Calculated properties

1. Rb2ZnCl2Br2 [I4/mmm]: DFT (LDA) elastic constant C13 15.28 GPa, elastic constant C33 50.25 GPa, elastic constant C44 1.86 GPa, Poisson's ratio (Hill average) 0.368, longitudinal speed of sound in a polycrystal 3.098 km/s, transverse speed of sound in a polycrystal 1.415 km/s
2. Nb3TiGe2Sn2 [P3m1]: hybrid DFT (HSE06) density of states within about 0.2 eV of the Fermi level 0.398 states/eV per atom
3. Au6ZnGa [P-6m2]: hybrid DFT (HSE06) (remark: doubtful: it includes the strain energy of another functional's geometry) energy of formation -0.11 eV/atom
4. Rb2Na2Pb4SbAs3 [Cm], +2% biaxial strain in the (001) plane, other dimensions held: hybrid DFT (HSE06) mean electron mass 0.24 m_e
5. Lu4Sc2IrO12 [P1]: DFT (PBEsol) volume 12.1 Å³/atom
6. Ca2AsI [P3m1], [0001]–[1-100] shear strain: +3.38%: HSE06@PBE calculated smallest direct gap 2.789 eV
7. Li7Mg5Ni4Ag2 [Cm]: hybrid DFT (HSE06) calculated band gap 0.00 eV
8. TlNa4Cl5 [Immm]: DFT (PBEsol) bulk modulus 24 GPa
9. C16H28AgN2O2 [C2/c]: rVV10 (remark: without LO-TO splitting) top optical phonon 3126 cm-1
10. cubic K3ScF6 [Fm-3m]: PET-MAD-S 1.6 (machine-learned potential) volume 17.8 Å³/atom
11. ordered TaW0.2Mo0.8 [P4/mmm]: hybrid DFT (HSE06) density of states within about 0.2 eV of the Fermi level 0.638 states/eV per atom
12. copper iron sulfide [I-4]: DFT (PBEsol) net moment 0.00 μB/atom
13. Pb3ZnTaNbO9 [P3m1]: evGW0@r²SCAN calculated smallest direct gap 4.289 eV
14. CO2 [P42/mnm], started as P42/mnm: AFQMC cohesive energy 5.696 eV/atom
15. Cr3MnSe8 [R-3m], -4.5% biaxial strain in (0001), no Poisson relaxation: vdW-DF2 density of states within about 0.4 eV of the Fermi level 0.516 states/eV per atom, spin polarisation near the Fermi level 60.74 %, largest spin moment on one atom 2.830 μB
16. ordered LaPd2Ga0.5Al1.5 [P-4m2], -3.6% [001] uniaxial strain: DFT (r2SCAN) uniaxial stress, positive in tension -2.319 GPa